DFT results

Formula  System  Method  Remark  ⁷¹Ga quadrupolar coupling constant C_Q [MHz]
low-density amorphous InGaZnO₄ (5.24 g/cm³)  Ga atom (bonded to 3 O and 1 H; to 4 O without the defect; 1.84 Å from the defect) at an O vacancy holding one H (charge -1; as H on metal; the missing O was bonded to 2 Ga and 1 Zn; nearest metals Ga at 1.8 Å, Ga at 1.9 Å, Zn at 2.4 Å, Zn at 3.1 Å and Zn at 3.3 Å)  HSE06 on r²SCAN geometries  such values missed their lab check; a learned potential made the glass; metals trap two of the electrons, and in HSE06 such forms are almost never as stable as charge +1  39.7